{"compound": "C_O near the a-Al2O3/a-InGaZnO4 interface", "system": "2.8 angstroms inside the InGaZnO4 (amorphous) from interface 1", "method": "DFT (r2SCAN)", "remark": "one site in one model; shallow levels aren't counted; includes a wider rearrangement of the stack", "stable charge state across the a-InGaZnO4 band gap [e]": 6}
{"compound": "Si_Ga near the a-SiO2/a-InGaZnO4 interface", "system": "at a depth of 1.8 Å in amorphous InGaZnO4 from interface 2, 5-fold coordinated by O", "method": "HISS", "remark": "one site in one model; shallow levels aren't counted", "stable charge state across the a-InGaZnO4 band gap [e]": 1}